Computed values

When F⁻-mediated splitting of Ge(OH)3-OGe(OH)3 (GeO2 model cluster) at its Ge–O bond under aqueous conditions (2 further explicit waters, etchant at 1 mol/L, associative path) is calculated with LC-ωPBE-D3(BJ)/SMD//B3LYP-D4 (remark: this method missed its lab check; the change with temperature is unreliable), the log10 of the pseudo-first-order Eyring rate constant per bond in s⁻¹ at 80 °C and 1 mol/L etchant is 3.9. When Mg in place of Zn paired with a vacancy of O at the 180° domain wall on (21-30) in wurtzite ZnO (an IDB* with a kink every 2½ cells, whose step moves those kinks, charge 0, defect at (0.333, 0.667, 0) and (-0.333, 0.333, 0) of the non-polar parent's cell, one defect per 89 Å² of wall) is calculated with r²SCAN+rVV10 (remark: not checked against measurements), the defect-to-DW binding energy (positive means attraction) is 0.168 eV and the absolute domain-to-domain energy difference of the defect is 0.000 eV.